Simulation summary

Si diffusion along the symmetrical [11̄0] tilt boundary (Σ = 3, (112) boundary plane) in body-centred cubic W | DFT-r2SCAN (remark: this method missed its lab check) | Si–V pair migration energy along [11̄0] (W sites) 2.16 eV | Si–V pair migration energy along [111̄] (W sites) 2.08 eV